Simulation summary

We ran r2SCAN+U+rVV10 on tetragonal Mn₄NBr₅ (I4₁/a, No. 88) and found that its total magnetic moment per atom is 0.00 μ_B/atom.
We ran DFT-r2SCAN on tetragonal Ni₄Ta₅P₄ (I4/m, No. 87) and found that its total magnetic moment per atom is 0.00 μ_B/atom.
When triclinic MnNaB₂O₅ (P1̄, No. 2) is calculated with r2SCAN+U, the total magnetic moment per atom is 0.44 μ_B/atom.
When monoclinic Mn₃O₅ (C2/m, No. 12) is calculated with r2SCAN+U (remark: the magnetic order is undecided), the total magnetic moment per atom is 1.38 μ_B/atom.
We ran DFT-r2SCAN on cubic Ir₇U₄Si₆ (Im3̄m, No. 229) and found that its total magnetic moment per atom is 0.00 μ_B/atom.
When tetragonal TcTiO₄ (P4̄2₁m, No. 113) is calculated with DFT-r2SCAN, the total magnetic moment per atom is 0.00 μ_B/atom.
When YbReB4 (Cmmm) is calculated with DFT-r2SCAN, the total magnetic moment per atom is 0.03 μ_B/atom.
When trigonal Ag₃RbSe₂ (P3̄m1, No. 164) is calculated with DFT-r2SCAN, the total magnetic moment per atom is 0.00 μ_B/atom.
When monoclinic TaMgBO₅ (C2/c, No. 15) is calculated with DFT-PBE, the total magnetic moment per atom is 0.00 μ_B/atom.
When MnRhPd (I4mm) is calculated with DFT-r2SCAN, the total magnetic moment per atom is 0.00 μ_B/atom.
When trigonal CdNaCsTe₂ (P3m1, No. 156) is calculated with HSEsol, the total magnetic moment per atom is 0.00 μ_B/atom.
We ran r2SCAN+rVV10 on rhombohedral AuLaO (R3̄m, No. 166) and found that its total magnetic moment per atom is 0.00 μ_B/atom.
We ran r2SCAN+rVV10 on hexagonal Cs₃OI (P6₃/mmc, No. 194) and found that its total magnetic moment per atom is 0.00 μ_B/atom.
We ran r2SCANh on orthorhombic Cu₂CsI₃ (Cmcm, No. 63) and found that its total magnetic moment per atom is 0.00 μ_B/atom.
We ran DFT-r2SCAN on rhombohedral AlCa₂SbO₆ (R3̄, No. 148) and found that its total magnetic moment per atom is 0.00 μ_B/atom.
We ran r2SCANh on AlSbTe (R3) and found that its total magnetic moment per atom is 0.00 μ_B/atom.